DFT results

* Ge$_{2}$Si [P3m1]: r²SCAN+rVV10 V/N 22 Å³ per atom
* Ga$_{6}$ZnSiN$_{8}$ [P$\bar{4}$2m], +1.2% shear strain between [110] and [001]: HSE06@PBE calculated E$_{g}$ (direct) 3.116 eV
* NiTaSi [F$\bar{4}$3m]: PET-OMat-S (machine-learned potential) longitudinal wave velocity of the polycrystalline aggregate 5.370 km s⁻¹, polycrystalline shear wave velocity 2.575 km s⁻¹, Debye temperature derived from elastic moduli 348.9 K
* Ti$_{4}$C$_{3}$ [R$\bar{3}$m], +1.5% biaxial strain in the (10-10) plane: PBEsol relative change in the (10$\bar{1}$0) interplanar spacing -2.061 %